DFT results

Task: estimate the r²SCAN+U result for CrOsO4 [P2/c].
Answer: mean atomic volume 10.3 Å3/atom

Task: estimate the DFT (r2SCAN) result for TaNb2O5 [P-1].
Answer: mean atomic volume 12.9 Å3/atom